DFT results

Co1 Ni3 Si8 (space group P4/mmm)
functional: r2SCAN meta-GGA
density of states within about 0.4 eV of the Fermi level: 0.164 states/eV per atom

Ag2 Al5(11-20) surface (space group R-3m), film 7.2 angstroms in thickness
functional: r2SCAN meta-GGA
remark: doubtful: it includes the strain energy of another functional's geometry
surface energy: 1.01 J/m²